compound  symmetry  case  functional  result
KPbAs  P63mc  -  HSE  calculated energy band gap 0.65 eV
Cl10 Fr4 Pb3  I4/mmm, no. 139  -  r2SCAN+rVV10  average partial charge on francium by Bader partitioning 0.90 e; average partial charge on lead by Bader partitioning 1.31 e; average partial charge on chlorine by Bader partitioning -0.75 e
Na2 Sn3 Zn1  Cm, no. 8  -  r²SCAN  intraband plasma frequency 2.46 eV; √⟨v_F²⟩ 5.62 ×10⁵ m/s; resistivity–mean free path product (ρλ) 47.5 ×10⁻¹⁶ Ω m²; ωp,min 1.80 eV; largest intraband plasma frequency 3.03 eV; resistivity–mean free path product along the best axis 32.6 ×10⁻¹⁶ Ω m²
Cu1 Ir1 Rh1 Sn1  F4̄3m, no. 216  119Sn Mössbauer parameters  r²SCAN  δ(Sn) relative to CaSnO₃ or SnO₂ 1.16 mm/s; Sn quadrupole splitting 0.00 mm/s
SrAg5Te4  Immm  -  r2SCAN+rVV10  elastic constant C11 77.5 GPa; elastic constant C12 55.9 GPa; elastic constant C13 26.8 GPa; elastic constant C22 76.5 GPa; elastic constant C23 35.8 GPa; elastic constant C33 44.5 GPa
C₃H₆CdO₆  C2/c, no. 15  -  HSE  calculated energy band gap 6.03 eV
Co1 Ga3 Ti4  P4/mmm, no. 123  -  r2SCAN with spin–orbit coupling  orbital magnetic moment of cobalt with spins along c 0.041 μ_B; Co orbital moment for magnetization along the a axis 0.038 μ_B
Ra(OH)₂·H₂O  P2₁/m, no. 11  -  r2SCAN shifted to the HSE06 gap  refractive index at 589 nm in a direction 57° from the a axis 1.62; refractive index at 589 nm at 33° to the c axis 1.64; refractive index nb at 589 nm 1.67